Calculated properties

| Crystal | Symmetry | System | Method | Remark | Result |
|---|---|---|---|---|---|
| O vacancy near the interface of a-Al2O3 on ML WSe2 | - | d = 3.8 Å from interface 2 into a-Al2O3, local coordination 3 × Al | HSE06+D3(BJ) | one site in one model; this method missed its lab check | Fermi-contact term A_iso for Al-27, atom of highest spin density, q = +1 562.4 MHz |
| Hf0.5Zr0.5O2/SiO2 (IL)/Si(001) | - | O vacancy (charge 0; 0.1 Å into the amorphous SiO2 from the Si/SiO2 interface at the channel's upper face; nearest its centre are Si at 1.3 Å, Si at 1.3 Å and O at 2.2 Å) in a stack | PBEsol on HSE06 geometries | atoms' shifts narrowly missed their lab check; one small model of the interface | defect-induced initial-state Si 2p CLS of a single atom at 3.6 Å from the centre of the defect 0.08 eV; change in Si 2p binding energy on introducing the defect (initial-state model, 2-atom average at 3.7 Å from the defect centre) -0.05 eV; change in O 1s binding energy on introducing the defect (initial-state model, 2-atom average at 3.8 Å from the defect centre) 0.00 eV; change in O 1s binding energy on introducing the defect (initial-state model, 2-atom average at 3.9 Å from the defect centre) -0.01 eV; defect-induced initial-state Si 2p CLS of a single atom at 4.2 Å from the centre of the defect -0.01 eV |
| metathesis reaction WOCl4 + Ga(CH3)3 → WO(CH3)Cl3 + Ga(CH3)2Cl in the gas phase | - | - | r²SCAN-D4//ωB97X-D3(BJ) | not checked against measurements | 298 K reaction enthalpy -43.2 kJ/mol |
| regular Si-N bond near the interface of Si4O5N2 on Si(001) | - | 0.9 Å into the Si from interface 1, total charge 0, reaction: Si-N + H2 → Si-H + H-N | DFT-HSE06 | one path at one site in one model; not checked against measurements | ΔEIS vs. neutral site + H2(g) 1.62 eV; ETS relative to neutral site + H2(g) 3.05 eV; final-state energy on the reaction path, measured from the unreacted neutral site and isolated H2 0.84 eV |
| amorphous InGaZnO4 with 6.9 OH/nm² | - | reaction O-H* + Ta(NMe2)5 → O-Ta(NMe2)4* + HNMe2 (first ligand exchange), lateral cell area of 1.16 nm² | HSE06-D3(BJ)//r²SCAN+rVV10 | r2SCAN+rVV10 missed its lab check on barriers; a barrierless path may exist; one patch of a glass that a learned potential made; other bonds change too; the saddle may be that of another motion | Ea,overall incl. desorption (largest energy increase from any state to a later one) 0.50 eV |
| c-diindium trioxide | - | Au_{In} center, In site with S6 symmetry, neutral charge state, defect concentration 1 × 10²⁰ cm⁻³ | PBEsol (partly with r²SCAN force constants) + T-matrix and Boltzmann transport | the same calculation in r2SCAN missed its lab check | lattice thermal conductivity at 300 K with defect scattering from the mass difference only 11.8 W m-1 K-1; lattice thermal conductivity at 300 K with defect scattering from force-constant changes only 11.9 W m-1 K-1 |
| clean (0001) surface of ruthenium | - | band of the antisymmetric deformation of CH3 bonded to Si (the lower in wavenumber of 2 such; one mode per cell) at the reacting site after the step SiMe3* → SiMe2* + Me* (earlier: SiMe3(NMe2) dissociates at its bond to NMe2), A_cell = 1.0 nm² | rev-vdW-DF2 | not checked against measurements; the product may have lower forms | per-cell infrared absorption intensity for light polarized normal to the surface 0.1 km/mol |
| otherwise clean Ge(001)-(2×1) surface | - | reaction H* + Br* → HBr(g) (recombinative desorption) at the two atoms of one dimer (Ge-H and Sn-Br), lateral cell area of 2.56 nm² | r²SCAN+rVV10 | this method missed its lab check on barriers; a lower path may exist; other bonds change too; the saddle covers only part of the step; the saddle may be that of another motion | barrier height 1.97 eV; Ea,rev (from an intermediate) 1.96 eV; Ea,overall incl. desorption (largest energy increase from any state to a later one) 2.00 eV |
| amorphous ternary oxide containing gallium and zinc in a mole ratio of 5 to 1 | - | O atom (bonded to 3 Ga and 1 Zn; 3.23 Å from the defect) at interstitial H (charge +1; as a hydroxyl; nearest metals Ga at 2.3 Å, Ga at 2.8 Å, Ga at 2.9 Å, Zn at 2.9 Å and Ga at 3.1 Å) | DFT-r2SCAN | not checked against measurements; a learned potential made the glass; without the cell's charged background, about 0.2 eV higher per unit of positive charge; with the core hole its sign may differ | initial-state oxygen 1s core-electron binding energy minus its mean value in the film without defects 0.07 eV; initial-state oxygen 1s core-electron binding energy minus that of the same atom without the defect -0.05 eV |
| amorphous Ga-Zn oxide (Ga:Zn = 1:1) | - | Ga atom (with a share of the trapped electrons; neighbours O at 1.86, 1.90 and 1.94 Å; nearest metal Ga at 2.49 Å; 3.08 Å from the defect) at interstitial H (charge -1; as a hydroxyl; nearest metals Ga at 2.5 Å, Zn at 2.6 Å, Zn at 2.8 Å, Zn at 2.8 Å and Ga at 3.1 Å) | DFT-r2SCAN | a learned potential made the glass; metals trap two of the electrons; includes a lasting rearrangement of the glass | change in s-orbital occupation in the atomic sphere relative to the same atom in the defect-free structure 0.09 |
| 4H-carborundum | P6_3mc | B_{Si}–Cl_{C} complex, 4H polytype, charge -1, spin 1/2, on the hexagonal site of C and the quasi-cubic site of Si, about C1 symmetry, nucleus: Si with 4 C at 1.88 to 1.89 Å, 2.68 Å from the atom with the most spin | DFT-HSE06 | - | Voronoi spin population of the atom 0.060 electrons; PAW-sphere s spin population of the atom 0.003 electrons; p-projected spin magnetization within the atom's PAW sphere 0.002 electrons; d-projected spin magnetization within the atom's PAW sphere 0.014 electrons |
| pristine (0001) facet of hexagonal-phase La2O3 | - | surface O atom (bonded to 4 La; 0.9 Å below the adsorbate-free surface's top heavy atom) beside reacted SiCl4 (split into Cl3Si (on La and O) and Cl (on La)), surface coverage 0.83 nm⁻² | r²SCAN+rVV10 | other products may be lower | shortest O-La bond distance 2.32 Å; largest bonded O–La distance 2.56 Å |
| δ-ZnCl2(100) | - | ligand transfer Cl* + Sn(acac)2 → acac* + SnCl(acac), which hands acac to a top Zn atom (originally bonded to 4 Cl), 1.82 nm² cell | r²SCAN+rVV10 | the product has a lower form | d_O-Zn (new bond, product) 1.98 Å |
| amorphous SiO2 with 4.1 OH per nm² | - | band of the O-H stretch of hydrogen-bonded OH bonded to Si (the 3rd highest in wavenumber of 3 such; one mode per cell) at the reacting site after the step O-H* + SiMe3(OEt) → O-SiMe2(OEt)* + CH4, 1.5 nm² cell | r²SCAN+rVV10 | such values missed their lab check in r2SCAN+rVV10; one small patch, and a learned potential made the glass; the product may have lower forms; rough for a hydrogen-bonded group | band position with Morse anharmonic correction 2922 cm^-1 |
| a free-standing (100) film of 6 cation layers cut from body-centred tetragonal (P42/mnm) AlN | - | indexed on a 5.3 × 5.3 × 3.1 Å cell, 2×1 cell, with 3 H2O taken up on each face per 33 Å² cell | r²SCAN on r²SCAN+rVV10 geometries | the same calculation in r2SCAN+rVV10 missed its lab check | surface energy per unit area (mean of both faces, relative to the crystal and free H2O at 0 K) -1.88 J/m²; binding energy per adsorbed H2O relative to the pristine film (negative for favorable binding) -2.472 eV |
| wurtzite GaN | P63mc | Ge on Ga's site next to a vacancy of N, net spin 1 μB at charge +1 and 0 μB at charge 0 | DD-r²SCAN | - | ΔQ (+1/0) 2.11 amu^½ Å; max. atomic displacement, +1/0 0.12 Å |